| crystal | case | method | remark | result |
|---|---|---|---|---|
| a-HfO2 with a surface OH coverage of 6.7 per nm² | reaction O-H* + HfCl4 → O-HfCl3* + HCl at a full inhibitor layer of hexafluoroacetylacetone (enol) (bound by Hhfac + OH* → C5HO2F6* + H2O; 2.5 per nm²), less one molecule per cell,, 1.19 nm² surface unit cell, gas-phase pressure of 10 Pa | transition-state theory on r2SCAN+rVV10 | not checked against measurements; one patch of a glass that a learned potential made; the reference layer relaxed to a lower form; with estimated vibrations | log10 of the rate constant of desorption of the gaseous product in s⁻¹ (250 °C) 9.3; log10 of the reaction probability per collision (250 °C) 0.0 |
| W(110) (clean surface) | reaction MoO2(acac)2 → MoO(acac)2* + O* (MoO2(acac)2 = bis(acetylacetonato)dioxomolybdenum) at a full inhibitor layer of acetylacetone (enol) (bound by Hacac → C5H7O2* + ½ H2; 2.7 per nm²), cell footprint 1.48 nm² | optB88-vdW//r2SCAN+rVV10 | not checked against measurements; other bonds change too; the inhibitors move aside, over an unknown barrier | reaction energy (from the separated reactants to the adsorbed products) -1.26 eV |
| Ru(0001) (clean surface) | TiBr4 adsorbed on a full inhibitor layer of (dimethylamino)trimethylsilane (bound by SiMe3(NMe2) → SiC5H14N* + ½ H2; 1.9 per nm²), less one molecule per cell,, cell footprint 1.57 nm² | rev-vdW-DF2//r2SCAN+rVV10 | not checked against measurements | molecular adsorption energy (negative if bound) -3.80 eV |
| bare Cu(110) | reaction [C4H9S]* + MoO2Cl2 → Cl* + [C4H9S]MoO2Cl at a full inhibitor layer of butanethiol (bound by BuSH → C4H9S* + ½ H2; 5.6 per nm²), 1.08 nm² cell | optB88-vdW//r2SCAN+rVV10 | not checked against measurements | reaction energy (from the separated reactants to the adsorbed products) -0.31 eV; reaction energy (from the separated reactants to the separated products) 0.86 eV |
| amorphous Si3N4 surface with 4.3 NH2 nm⁻² and 4.3 NH nm⁻² | reaction N-H* + Ru(EtCp)2 → N-Ru(EtCp)* + EtCpH (Ru(EtCp)2 = bis(ethylcyclopentadienyl)ruthenium) at a full inhibitor layer of octylphosphonic acid (bound by OctPO3H2 + NH2* → PC8H18O3* + NH3; 4.3 per nm²), cell footprint 1.16 nm² | ωB97M-V//r2SCAN+rVV10 | not checked against measurements; from a constrained structure, not a true saddle; its edge-sharing tetrahedra may be unusually reactive; one patch of a glass that a learned potential made; other bonds change too; the slab has a lower form | transition-state energy (relative to the separated reactants) 7.34 eV; activation barrier (from the adsorbed state) 8.07 eV; shift of the transition-state energy by the inhibitor (inhibited less uninhibited surface, each at its best site) 5.36 eV |
| disordered RuO2 layer on Ru(0001), with 3.8 OH per nm² (a model of ruthenium's native oxide) | reaction hexyne → C6H10* (in which its C bonds to the surface's O; hexyne = 3-hexyne), 1.57 nm² cell | RPBE//r2SCAN+rVV10 | not checked against measurements; its electronic state is in doubt; one patch of a glass that a learned potential made | reaction energy (from the separated reactants to the adsorbed products, with the surface annealed) -1.93 eV |
| bare TiN(100) slab | reaction C2H5O* → C2H5* + O* at a full inhibitor layer of ethanol (bound by EtOH → C2H5O* + ½ H2; 6.7 per nm²), cell footprint 1.78 nm² | optB88-vdW//r2SCAN+rVV10 | r2SCAN+rVV10 missed its lab check on layers' densities and losses | activation barrier 1.90 eV |
| Mo native oxide, modeled as a-MoO3 with 4.1 OH/nm² | dimethylbis(methylcyclopentadienyl)hafnium adsorbed, 1.46 nm² surface unit cell, gas-phase pressure of 10 Pa | transition-state theory on HSE06-D3(BJ)//r2SCAN+rVV10 | not checked against measurements; one patch of a glass that a learned potential made | log10 of the equilibrium fractional coverage by the intact molecule, ignoring reactions (250 °C) -5.5 |
| a-SiO2 with a surface OH coverage of 4.1 per nm² | reaction CCTBA → Co2(CO)5(C6H10)* + CO (CCTBA = dicobalt hexacarbonyl tert-butylacetylene), cell footprint 1.45 nm² | r2SCAN+rVV10 | this method missed its lab check on barriers; an approximate top, which may be no true saddle; an unconfirmed saddle; one patch of a glass that a learned potential made; the saddle may be that of another motion; the slab has a lower form | transition-state energy (relative to the separated reactants) 0.69 eV |
| Co(0001) (clean surface) | reaction Mo(NtBu)2(NMe2)2 → Mo(NtBu)(NMe2)2* + NtBu* (Mo(NtBu)2(NMe2)2 = bis(tert-butylimido)bis(dimethylamido)molybdenum), cell footprint 1.47 nm² | optB88-vdW//r2SCAN+rVV10 | r2SCAN+rVV10 missed its lab check on barriers; a higher saddle may lie on the way | activation barrier (from the adsorbed state) 0.13 eV; transition-state energy (relative to the separated reactants) -2.20 eV |
| Si(100)-(2×1), with one OH and one H on each dimer, and every OH on the same side of the row | reaction Si-H* + Hf(NEtMe)4 → Si-Hf(NEtMe)3* + HNEtMe (Hf(NEtMe)4 = tetrakis(ethylmethylamido)hafnium), 1.18 nm² cell | r2SCAN+rVV10 | - | length of the new Hf-Si bond in the product 2.84 Å |
| a-Al2O3 with a surface OH coverage of 7.2 per nm² | reaction O-H* + SiPh(OMe)3 → O-SiPh(OMe)2* + MeOH (SiPh(OMe)3 = trimethoxy(phenyl)silane), 2.22 nm² surface unit cell, gas-phase pressure of 10 Pa | transition-state theory on optB88-vdW//r2SCAN+rVV10 | r2SCAN+rVV10 missed its lab check on sticking probabilities; a higher saddle may lie on the way; an unconfirmed saddle; from a constrained structure, not a true saddle; one patch of a glass that a learned potential made; the saddle may be that of another motion; the slab has a lower form | log10 of the net rate per site in s⁻¹, ignoring competing reactions (150 °C) -2.3; log10 of the net rate per site in s⁻¹, ignoring competing reactions (250 °C) -0.1; log10 of the net rate per site in s⁻¹, ignoring competing reactions (350 °C) -0.7; log10 of the net rate per site in s⁻¹, ignoring competing reactions (450 °C) -1.3 |
| uncovered Ru(0001) versus amorphous Al2O3 with a surface density of 7.2 F per nm² | initial uptake of tricarbonyl(2,3-dimethylbutadiene)ruthenium with no inhibitor, gas-phase precursor at a pressure of 10 Pa | transition-state theory on r2SCAN+rVV10 (no better than guessing on published processes) | this method missed its lab check on sticking probabilities; first steps on ideal surfaces, not a film's selectivity; one patch of a glass that a learned potential made; the slab has a lower form; this approach missed its lab check on selectivity; uptake on Ru(0001) may be too high | log10 of the uptake rate on Ru(0001) over that on fluorinated Al2O3 (150 °C) 9.4; log10 of the uptake rate on Ru(0001) over that on fluorinated Al2O3 (250 °C) 8.6; log10 of the uptake rate on Ru(0001) over that on fluorinated Al2O3 (350 °C) 8.0 |
| Mo(110) (clean surface) | reaction [C4H9S]* + InCp → C5H5* + [C4H9S]In (InCp = (cyclopentadienyl)indium) at a full inhibitor layer of butanethiol (bound by BuSH → C4H9S* + ½ H2; 5.9 per nm²), 1.54 nm² surface unit cell, gas-phase pressure of 10 Pa | transition-state theory on optB88-vdW//r2SCAN+rVV10 | not checked against measurements; a higher saddle may lie on the way; an unconfirmed saddle; the separated products may be too high; with estimated vibrations | log10 of the net rate per site in s⁻¹, ignoring competing reactions (150 °C) -26.1; log10 of the net rate per site in s⁻¹, ignoring competing reactions (250 °C) -21.2; log10 of the net rate per site in s⁻¹, ignoring competing reactions (350 °C) -17.8 |
| hydroxylated m-ZrO2(-111) with 4.5 × 10¹⁴ bridging OH/cm² | reaction C2H5O* + H2O → EtOH + OH* at a full inhibitor layer of ethanol (bound by EtOH + OH* → C2H5O* + H2O; 4.5 per nm²), cell footprint 1.33 nm² | ωB97M-V//r2SCAN+rVV10 | r2SCAN+rVV10 missed its lab check on layers' densities and losses | reaction energy (from the separated reactants to the adsorbed products) -0.27 eV |